DFT results

Crystal; Space group; System; Method; Near-Fermi-level density of states (DOS, window half-width ≈ 0.2 eV) [states/eV per atom]
(110) MnV₄W₃ surface; P4/mmm, No. 123; 4.2 Å thick; DFT (PBEsol); 1.467